Calculated properties

Q: What does PET-OMat-S (machine-learned potential) give for NbPd6Cu in Cmmm, No. 65 (Cmmm order)?
A: The aggregate shear-wave velocity V_S is 2.400 km s⁻¹ and the Debye temperature (elastic) is 323.8 K.

Task: estimate the PET-MAD-S 1.6 (machine-learned potential) result for NaFeAlH6 in P312, No. 149 (+1.5% biaxial strain in the (0001) plane).
Answer: strain energy 2.247 meV/atom and mean biaxial stress (tension positive) 2.630 GPa

Task: estimate the DFT-PBEsol result for Hf2ZrTaW4Si4 in Amm2, No. 38.
Answer: enthalpy of formation -0.45 eV atom⁻¹

Q: What does WC give for LaYO3 in R-3 (R-3 order with 50% unlike pairs) (remark: doubtful: it includes the strain energy of another functional's geometry)?
A: The energy difference ΔE with respect to the R-3 arrangement having 61% dissimilar-atom pairs is 27.35 meV/atom.

Q: What does DFT-PBEsol give for Ca5N2SeS in Cm, No. 8?
A: The enthalpy of formation is -1.38 eV atom⁻¹.

Q: What does PET-MAD-S 1.6 (machine-learned potential) give for La2Rh2PdGa3 in Amm2, No. 38?
A: The lowest zone-centre optic mode frequency (negative when imaginary) is 48.54 cm-1.

Task: estimate the DFT-r2SCAN result for ordered In0.875Ga0.125P0.25As0.75 in Pmm2, No. 25 (-1% biaxial strain in the (001) plane).
Answer: average volume per atom 26.8 Å³/atom

Q: What does PET-OMat-S (machine-learned potential) give for Co2BiAsS2 in P2_1, No. 4 (remark: without LO-TO splitting)?
A: The maximum zone-center phonon frequency (no LO-TO splitting) is 351 cm-1.